{"formula": "amorphous InGaZnO4", "case": "O atom (bonded to 2 In and 1 Ga; 3.26 Å from the defect) at interstitial H (charge +1; as a hydroxyl; nearest metals In at 2.6 Å, In at 2.6 Å, In at 2.8 Å, Ga at 3.3 Å and In at 3.3 Å)", "xc": "r2SCAN meta-GGA", "remark": "not checked against measurements; a learned potential made the glass; without the cell's charged background, about 0.2 eV higher per unit of positive charge; with the core hole its sign may differ", "O 1s binding energy shift in the initial-state approximation, relative to the O mean in the pristine film [eV]": -0.15, "change in the atom's initial-state O 1s binding energy on introducing the defect [eV]": 0.19}